[r2SCAN+rVV10//rev-vdW-DF2] reaction Si2H6* + Cl* → SiH3SiH2* + HCl* on Mo/Si-terminated tetragonal MoSi2(110) (remark: the same calculation in rev-vdW-DF2 missed its lab check; an adsorbate has partly split): reaction barrier referenced to the separately adsorbed reactants = 1.19 eV